{"formula": "gaseous Si(NMe2)2(OMe)", "case": "name: bis(dimethylamido)(methoxo)silicon", "xc": "G0W0@ωB97X-D3(BJ)//ωB97X-D3(BJ)", "remark": "not checked against measurements", "binding energy of occupied level 13 counted down from the HOMO, degenerate levels counted once [eV]": 15.2, "binding energy of occupied level 14 counted down from the HOMO, degenerate levels counted once [eV]": 15.3, "binding energy of occupied level 15 counted down from the HOMO, degenerate levels counted once [eV]": 15.5, "binding energy of occupied level 16 counted down from the HOMO, degenerate levels counted once [eV]": 16.2, "binding energy of occupied level 17 counted down from the HOMO, degenerate levels counted once [eV]": 16.2, "binding energy of occupied level 18 counted down from the HOMO, degenerate levels counted once [eV]": 17.4}
{"formula": "gaseous Zr(SiCl3)Cl3", "case": "name: trichloro(trichlorosilyl)zirconium", "xc": "G0W0@ωB97X-D3(BJ)//ωB97X-D3(BJ)", "remark": "not checked against measurements", "binding energy of occupied level 13 counted down from the HOMO, degenerate levels counted once [eV]": 25.3, "binding energy of occupied level 14 counted down from the HOMO, degenerate levels counted once [eV]": 26.3, "binding energy of occupied level 15 counted down from the HOMO, degenerate levels counted once [eV]": 38.9}
{"formula": "gaseous MoCl(CO)4", "case": "name: tetracarbonylchloromolybdenum", "xc": "G0W0@ωB97X-D3(BJ)//ωB97X-D3(BJ)", "remark": "not checked against measurements", "binding energy of occupied level 13 counted down from the HOMO, degenerate levels counted once [eV]": 16.8, "binding energy of occupied level 14 counted down from the HOMO, degenerate levels counted once [eV]": 19.2, "binding energy of occupied level 15 counted down from the HOMO, degenerate levels counted once [eV]": 19.6, "binding energy of occupied level 16 counted down from the HOMO, degenerate levels counted once [eV]": 19.8, "binding energy of occupied level 17 counted down from the HOMO, degenerate levels counted once [eV]": 23.8, "binding energy of occupied level 18 counted down from the HOMO, degenerate levels counted once [eV]": 35.1}
{"formula": "gaseous CHFI", "case": "name: fluoroiodomethyl radical", "xc": "G0W0@ωB97X-D3(BJ)//ωB97X-D3(BJ)", "remark": "not checked against measurements", "binding energy of occupied level 13 counted down from the HOMO, degenerate levels counted once [eV]": 23.4, "binding energy of occupied level 14 counted down from the HOMO, degenerate levels counted once [eV]": 23.9, "binding energy of occupied level 15 counted down from the HOMO, degenerate levels counted once [eV]": 38.7}